| Formula | Space group | Theory | Volume [Å³ per atom] |
|---|---|---|---|
| Mn(NH3)S | P21/m | r2SCAN+rVV10 | 13.2 |